DFT results

Formula & Symmetry & Case & Method & Remark & Result \\
\hline
monoclinic CaLaO4 (010) & Cm, monoclinic & 6.0 Å thick layer & PBEsol & - & density of states within about 0.2 eV of the Fermi level 1.108 states/eV per atom \\
α-Sn & Fd-3m & Pt substituting for Sn, 1 in 32 & r²SCAN+rVV10 & - & density of states within about 0.4 eV of the Fermi level 0.238 states/eV per atom \\
Au8Sn & I4/mmm & (001) surface, 8.2 Å film & LDA & doubtful & density of states within about 0.2 eV of the Fermi level 0.265 states/eV per atom \\
hexagonal Cr6Ge6Sc (10-11) & P6/mmm, hexagonal & 7.6 Å thick layer & PBEsol & doubtful: the cells may be in different spin or electronic states, so their differences needn't come from the stated change & density of states within about 0.2 eV of the Fermi level 0.774 states/eV per atom \\